Task: estimate the r2SCAN result for InAl3AsP3 (Cm, monoclinic).
Answer: mean distance from the P site to its 4 nearest neighbours 2.429 Å

Q: What does PBEsol give for In2Ga3P5 (C2, monoclinic)?
A: The mean distance from the P site to its 4 nearest neighbours is 2.432 Å.

Task: estimate the PBEsol result for Ga3AlP4 (Cm, monoclinic).
Answer: mean distance from the P site to its 4 nearest neighbours 2.359 Å